Calculated properties

monoclinic AlBNP(010) surface (Cm), 7.7 Å thick film | LDA | ionization potential 4.61 eV